Calculated properties

Calculations on a (116) slab of InPt$_7$Ca$_2$As$_3$ (No. 119) with RPBE yield an adsorption energy of whole O2 in RPBE of -1.04 eV.
Calculations on a (001) slab of Zn$_2$Pd$_2$Ba (No. 139) with RPBE yield an adsorption energy of whole O2 in RPBE of -3.16 eV.
With RPBE, we obtain for a (010) slab of InCdAg$_3$ (No. 11) an adsorption energy of whole O2 in RPBE of -0.34 eV.